DFT results

We ran PBE+rVV10L+U on MoWHO5 (Imm2, orthorhombic) (distant pair) (remark: doubtful: a missing or small moment may come from starting with too little spin, or none) and found that its total spin magnetic moment of the cell is 0.480 μ_B. As measured, TiO2 (rutile, P42/mnm) has a mean surface energy of 2.2 J/m² (surface enthalpy). When the (001) surface of TiO2(B) (C2/m) (12.7 Å film) is calculated with GGA-PBEsol (remark: doubtful: it includes the strain energy of another functional's geometry), the γ_surf is 0.62 J/m2. When substitutional barium on the thorium site in ThCN (C2/m) (1/8 substitution) is calculated with r2SCAN+D3(BJ) (remark: doubtful: the cell isn't fully relaxed), the total spin magnetic moment of the cell is 1.556 μ_B and the maximum site-projected spin moment is 0.197 μ_B. When the (11-20) surface plane of ordered Hg0.5Zn0.5Se (P3m1, trigonal) (film thickness 8.3 Å) is calculated with PW91 (remark: doubtful: it includes the strain energy of another functional's geometry), the γ_surf is 0.12 J/m2.